MS1 predicts that Ba₄TiRu₃O₁₂ in R3̄m, no. 166 (at p = 5 GPa) has a maximum site-projected spin moment of 1.107 Bohr magnetons.
DFT-PBEsol gives Sc2BiSe in Pmmn a ΔE_f of -1.2 eV per atom.
WC gives WGe₂ in P6₂22, no. 180 a DOS within ~0.2 eV of E_F of 0.306 states/eV per atom.
DFT (r2SCAN) gives Mg₃La₃Pt₂Pd in P6̄2m, no. 189 (-0.5% (0001) biaxial strain) a strain component in the direction normal to (0001) of 0.574 %.